Calculated properties

When dissolved Ge in ScAl [Pm-3m] (rich limits set by the pure elements or spontaneous vacancies, ignoring other compounds) is calculated with r2SCAN (remark: this method missed its lab check; this route is in doubt), the equilibrium activation energy of diffusion by Sc vacancies, from its most stable site (Sc-rich) is 4.59 eV, the equilibrium activation energy of diffusion by Al vacancies, from its most stable site (Sc-rich) is 2.91 eV, the equilibrium activation energy of diffusion by Sc vacancies, from its most stable site (Al-rich) is 1.64 eV and the equilibrium activation energy of diffusion by Al vacancies, from its most stable site (Al-rich) is 3.89 eV.